Crystal	Space group	Functional	Result
monoclinic Zr4IrPd3	Pm	r²SCAN	minimum Zr–Ir interatomic distance 2.71 Å; minimum Zr–Pd interatomic distance 2.74 Å
cubic Cs9Fe2Se7	P213	r2SCAN+rVV10	minimum Fe–Se interatomic distance 2.37 Å; minimum Cs–Se interatomic distance 3.40 Å
orthorhombic Y3RuB7	Cmcm	r²SCAN	minimum B–B interatomic distance 1.74 Å; minimum Ru–B interatomic distance 2.32 Å; minimum Y–B interatomic distance 2.64 Å
tetragonal Tl2CdSiSe4	I-42m	r2SCAN+rVV10	minimum Si–Se interatomic distance 2.30 Å; minimum Cd–Se interatomic distance 2.68 Å; minimum Tl–Se interatomic distance 3.30 Å
monoclinic CsCdMnCl6	C2	r2SCAN+U+rVV10	minimum Mn–Cl interatomic distance 2.31 Å; minimum Cd–Cl interatomic distance 2.53 Å; minimum Cs–Cl interatomic distance 3.40 Å
triclinic CuInIBr3	P1	r2SCAN+rVV10	minimum Cu–Br interatomic distance 2.44 Å; minimum In–Br interatomic distance 2.55 Å; minimum Cu–I interatomic distance 2.56 Å
rhombohedral Ba12Ag6N	R-3	r²SCAN	minimum Ba–N interatomic distance 2.81 Å; minimum Ba–Ag interatomic distance 3.25 Å
hexagonal BaPdAg	P-6m2	r²SCAN	minimum Pd–Ag interatomic distance 2.70 Å; minimum Ba–Pd interatomic distance 3.48 Å
Li3In2	R-3m	r²SCAN	minimum Li–Li interatomic distance 2.82 Å; minimum Li–In interatomic distance 2.85 Å
tetragonal Ra2PoO	P4/nmm	r2SCAN+rVV10	minimum Ra–O interatomic distance 2.52 Å; minimum Ra–Po interatomic distance 3.72 Å
NaAsI3	C2/m	r2SCAN+rVV10	minimum As–As interatomic distance 2.48 Å; minimum As–I interatomic distance 2.59 Å; minimum Na–I interatomic distance 3.12 Å
tetragonal NbNi12Sb3	P4/mmm	r²SCAN	minimum Nb–Ni interatomic distance 2.55 Å; minimum Ni–Ni interatomic distance 2.55 Å; minimum Ni–Sb interatomic distance 2.60 Å